| Formula | Symmetry | System | Functional | Remark | Result |
|---|---|---|---|---|---|
| Co | P6$_3$/mmc | randomly placed interstitial C atoms, defect-to-lattice-site ratio 6.2:100, initial spin moments aligned parallel, no thermal displacements, directional average | LDA + Kubo-Greenwood on PBEsol geometries | not checked against measurements; functionals differ widely on it | residual electrical resistivity of the up-spin subband alone (initial moments taken as spin up) 42 μΩ cm; ρ$_0$↓ (↓ = spin antiparallel to the starting moments) 74 μΩ cm |
| decomposition of adsorbed CH$_2$CCO to adsorbed CH$_2$C and adsorbed CO on the Rh(111) surface | - | - | harmonic transition-state theory on rev-vdW-DF2 | this method missed its lab check on barriers | log10 of the forward rate constant in s⁻¹ at 200 °C 11.6; log10 of the forward rate constant in s⁻¹ at 300 °C 11.9; log10 of the forward rate constant in s⁻¹ at 400 °C 12.1; 300 °C reverse rate constant per site at unit coverages, log10(k/s⁻¹) 1.0; log10 γ at 300 °C, γ = reaction probability per gas-surface collision 0.0 |
| monoclinic (P21/c) HfO2 with Si on 6.25% of the cation sites, with the dopants filling adjacent cation planes in turn, normal to the polar phase's b axis | - | stress-free, Hf30Si2O64 cell | r2SCAN+rVV10 | not checked against measurements | ΔE relative to the polar Pca2_1 phase -39.9 meV per formula unit |
| HfO$_2$ in the polar orthorhombic Pca2_1 phase | - | stress-free, uniform polarization reversal with oxygen crossing the cation planes, through Pbcm | RPA@r2SCAN on r2SCAN+rVV10 geometries | not checked against measurements | energy barrier to polarisation reversal, ΔE$_b$ 180.2 meV per formula unit |